Computed values

r²SCAN+rVV10 run on polar Pca2₁ ZrO2 containing Er on 6.25% of cation sites together with compensating O-site vacancies on 1.56% of O sites, (111) film, +2% epitaxial strain, one Zr30Er2O63 SQS supercell finished: mean Bader charge of Er = 2.21 e, mean Bader charge of Zr = 2.69 e, mean Bader charge of O = -1.35 e
r²SCAN+rVV10 run on polar orthorhombic (Pca21) Hf0.5Zr0.5O2 with Er on 6.25% of the cation sites and compensating vacancies on 1.56% of the O sites, (001) film at -2% biaxial strain, one quasi-random Hf15Zr15Er2O63 cell finished: mean Bader charge of Er = 2.19 e, mean Bader charge of Hf = 2.72 e, mean Bader charge of Zr = 2.68 e, mean Bader charge of O = -1.36 e